Calculated properties

| crystal | space group | case | method | remark | result |
|---|---|---|---|---|---|
| monoclinic Ag3Sc3Te2Se4 | No. 12 | - | SCAN+rVV10 | - | volume 22.9 Å³/atom |
| cubic CrNaCs2F6(110) surface | No. 225 | film thickness 9.2 Å | GGA-PBEsol | - | largest local magnetic moment (spin contribution) 2.502 μB |
| tetragonal Mn3V2Ta | No. 123 | neutral manganese vacancy defect (next to 6 Mn, 4 Ta and 4 V), 24 atoms/cell | HSE06 | - | N(E) within ~0.4 eV of EF 0.250 states/eV per atom |
| MoP2 | Cmc21 | Cr substituting for Mo, 1 in 12 | SOGGA | - | substitution energy E_sub 0.51 eV |
| tetragonal TlKCl4 | No. 88 | - | HSE06 | - | E_f -1.23 eV atom⁻¹ |
| orthorhombic Ti3TaSi4 | No. 36 | - | r²SCAN | - | density 6.122 g/cm^3; average distance from each atom to its closest neighbor 2.477 angstrom; cell parameter a 7.321 angstrom; unit-cell edge length b 9.989 angstrom; cell parameter along the c axis 6.481 angstrom; average distance between Ti and its 7 nearest neighbours 2.620 angstrom |
| Al8PAs3Sb4 | R3m | - | PET-OMat-S+D3(BJ) (machine-learned potential) | - | single-crystal elastic constant C44 29.32 GPa; νH 0.277; empirical-model Hv 4.957 GPa |
| orthorhombic CoZrGe(001) surface | No. 62 | film thickness 14.3 Å | r²SCAN | - | specific surface energy 2.53 J m-2 |
| hexagonal AlSc3N2 | No. 194 | carbon-on-nitrogen substitution, 1 out of 16 | r²SCAN | - | substitution energy E_sub 2.78 eV |
| Ba5Al6 | P-6m2 | - | r²SCAN | - | cell parameter a 6.054 angstrom; cell parameter along the c axis 11.32 angstrom |
| RhFe5 | - | (100) slab, ≈13 Å thick, Fe → Os substitution at the outermost Fe sites | GGA-PBEsol | - | work function 5.31 eV |
| rhombohedral Sn3Ge2 | No. 160 | - | vdW-DF2 | doubtful: it includes the strain energy of another functional's geometry | E_f 0.11 eV atom⁻¹ |
| HgZnS2 | Pna21 | (010) surface, 15.9 Å film | HSE06 | - | electron affinity χ 4.28 eV |
| orthorhombic InRh4Sr2As3 | No. 21 | ruthenium-on-rhodium substitution (site 2 of 3), 1 out of 12 | GGA-PBEsol | - | N(E) within ~0.4 eV of EF 0.557 states/eV per atom |
| AgBSe2 | I-42d | (110) surface, 10.0 Å film | GGA-PBEsol | - | calculated E_gap 1.49 eV |
| Hf2MnRh | P4/mmm | neutral Rh-on-Mn antisite, 32-atom cell | r²SCAN | - | N(E) within ~0.4 eV of EF 0.419 states/eV per atom |
| tetragonal Li2KSbSe4 | No. 121 | - | GW (G₀W₀@r2SCAN) | - | calculated lowest direct band-gap energy E_dir 3.029 eV |
| monoclinic Os2O2Br3Cl | No. 5 | - | LDA | doubtful | N(E) within ~0.4 eV of EF 0.260 states/eV per atom |
| monoclinic KTO (KTaO3) | No. 15 | neutral tantalum vacancy defect (4-fold site), 40-atom supercell, elemental reference states | r2SCAN+rVV10 | - | energy of formation 12.26 eV |
| MgO2 | Pa-3 | Ag substituting for Mg, 1 in 16 | OFR2 | doubtful: it includes the strain energy of another functional's geometry | substitution energy E_sub 6.32 eV |
| CaTaGe | P4/nmm | - | GGA-PBEsol | without LO-TO splitting | highest phonon wavenumber at q = 0 (without LO–TO splitting) 223 cm-1 |
| monoclinic TaZrO4(001) surface | No. 14 | film thickness 10.5 Å | r2SCAN-L | - | electron affinity χ 3.62 eV |
| FeAl3Si2 | Pbcn | - | vdW-DF-C09 | - | N(E) within ~0.4 eV of EF 0.257 states/eV per atom |
| monoclinic Cu3LaP2(100) surface | No. 12 | film thickness 19.8 Å | HISS | - | calculated E_gap 0.00 eV |